| Crystal | Space group | Case | Functional | Remark | Highest optical phonon frequency at Γ [cm⁻¹] |
|---|---|---|---|---|---|
| NaCuHgSnSe4 | I-4 | - | PET-MAD-S 1.6 (machine-learned potential) | without LO-TO splitting | 230 |
| tetragonal Ag$_{2}$ZnAsS$_{4}$ | I$\bar{4}$2m | - | PBEsol | without LO-TO splitting | 295 |
| monoclinic HfSnO$_{4}$ | P2$_{1}$/m | - | PBEsol | without LO-TO splitting | 680 |
| BaCdCu2Zn | I-4m2 | - | r2SCAN | without LO-TO splitting | 154 |
| MgGa4O7 | C2/c | - | MACE-MPA-0+D3(BJ) (machine-learned potential) | without LO-TO splitting | 740 |
| trigonal BeZn$_{2}$Te$_{3}$ | P3m1 | at 2 GPa | LDA+U | without LO-TO splitting | 493 |
| trigonal Ga$_{3}$Al$_{3}$TeSe$_{2}$S$_{3}$ | P31m | +2% biaxial strain in the (0001) plane, other dimensions held | HSE06+D3(BJ) | without LO-TO splitting | 423 |
| rhombohedral KBrCl$_{2}$ | R$\bar{3}$m | - | vdW-DF2 | without LO-TO splitting | 239 |
| rhombohedral PbRaSe2 | R-3m, rhombohedral | - | r2SCAN | without LO-TO splitting | 140 |
| trigonal ordered In$_{0.5}$Al$_{0.5}$P$_{0.25}$Sb$_{0.75}$ | P3m1 | - | r2SCAN | without LO-TO splitting | 411 |
| C49 TiSi2 | Cmcm | +1.5% uniaxial strain along [001] | r2SCAN | without LO-TO splitting | 463 |
| trigonal AcScTeO$_{6}$ | P312 | +2% uniaxial strain along [0001] | PBEsol+D3(BJ) | without LO-TO splitting | 679 |
| rhombohedral Ca$_{2}$Co$_{3}$Pt | R$\bar{3}$m | - | HSE06 | doubtful: the run may have ended in a false, metastable or unconverged electronic or spin state; without LO-TO splitting | 229 |
| hexagonal Y$_{3}$CoAl$_{3}$Si$_{2}$ | P$\bar{6}$2m | - | SevenNet-0 (machine-learned potential) | without LO-TO splitting | 275 |
| Cs2Ca2SbBi | P4mm | - | r2SCAN | without LO-TO splitting | 189 |
| Ti10CdIn | C2/m | -1% uniaxial strain along [100] | PET-OMAD-S (machine-learned potential) | doubtful: it relaxed to a cell whose proportions differ from the given one's by over 8%; without LO-TO splitting | 260 |
| tetragonal Sc$_{2}$FeCuCo$_{4}$C$_{2}$ | I4/mmm | - | SevenNet-l3i5 (machine-learned potential) | without LO-TO splitting | 626 |
| rhombohedral BeHgMg$_{2}$S$_{4}$ | R3m | - | SevenNet-l3i5 (machine-learned potential) | without LO-TO splitting | 574 |
| BaZnOSe | P3m1 | on the lattice of BaZnOTe | r2SCAN | without LO-TO splitting | 505 |
| L12 NbRh$_{3}$ | - | - | HSE06 | without LO-TO splitting | 234 |
| orthorhombic CoAsS | Pmn2$_{1}$ | +1.2% shear strain between [010] and [001] | PBEsol | without LO-TO splitting | 404 |
| NbV2RuN4 | P3m1 | - | PET-MAD-S 1.6 (machine-learned potential) | without LO-TO splitting | 653 |
| 1T-TaTe2 | P-3m1 | - | rVV10 | without LO-TO splitting | 204 |
| tetragonal Cs$_{2}$MgH$_{4}$ | I4/mmm | -1.2% biaxial strain in the (100) plane | r2SCAN | without LO-TO splitting | 1072 |
| tetragonal MgAg$_{2}$GeTe$_{4}$ | I$\bar{4}$2m | - | PET-OMAD-S (machine-learned potential) | without LO-TO splitting | 247 |
| rhombohedral TlAlPAs | R3m | - | PET-OMAD-S (machine-learned potential) | without LO-TO splitting | 402 |
| CSi7 | Amm2 | - | PBEsol | without LO-TO splitting | 626 |
| tetragonal ZrIn$_{2}$Ga | P4/mmm | - | PBEsol | without LO-TO splitting | 192 |
| orthorhombic CsBaBr$_{3}$ | Pnma | - | PBEsol | without LO-TO splitting | 147 |
| trigonal ordered CdMnSe$_{0.5}$Te$_{1.5}$ | P3m1 | on the lattice of Cd2Zn2SeTe3 | PBEsol | without LO-TO splitting | 210 |
| SrPbSn2O6 | R3 | -1.6% uniaxial strain along [0001] | PBEsol | without LO-TO splitting | 586 |
| cubic Ti$_{7}$Ge | Pm$\bar{3}$ | on the lattice of V7Ge | HSE06 | without LO-TO splitting | 333 |